First-principles data

Q: What does MACE-MPA-0 (machine-learned potential) give for orthorhombic Cu₃Ag₂Zn (Cmmm, No. 65)?
A: The volume per atom is 14.4 Å³ per atom.

Task: estimate the HSE06 result for BaBAsO5 (P3121).
Answer: calculated max. energy gap near EF 5.867 eV and calculated electronic gap between occupied and empty levels 5.867 eV

Task: estimate the GGA-PBEsol result for a beryllium-for-indium substitution (BeIn) in fluorite-type AuIn₂ (1 in 16) (remark: doubtful).
Answer: mean density of states in a window of roughly ±0.4 eV centred on EF 0.303 states/eV per atom

Task: estimate the GGA-PBEsol result for orthorhombic BaMgO₂ (Pnma, No. 62).
Answer: lattice constant a 5.955 Å, b lattice parameter 3.465 Å, lattice constant c 11.98 Å, mass density 5.203 g/cm^3, mean nearest-neighbour distance 2.168 Å and smallest interatomic separation 1.956 Å

Task: estimate the LDA result for monoclinic Sn₂SeSTe₂ (Pm, No. 6) (remark: doubtful: this method may have relaxed the cell to another structure than the given one).
Answer: volume per atom 26.9 Å³ per atom

Q: What does vdW-DF2 give for a neutral antimony vacancy (VSb) (8-fold site) in hexagonal La₃ZrSb₅ (P6₃/mcm, No. 193) (36-atom cell, from the pure elements) (remark: doubtful: it includes the strain energy of another functional's geometry)?
A: The formation energy E_f is 0.84 eV.

Task: estimate the vdW-DF3-opt2 result for the (100) surface of HCdOF (Pmn21) (12.1 Å film).
Answer: calculated Eg^dir 2.010 eV

Task: estimate the MACE-MPA-0 (machine-learned potential) result for the (100) surface of tetragonal AgGa₂AsSe₂ (I-4m2, No. 119) (6.0 Å film).
Answer: surface formation energy 0.40 J m⁻²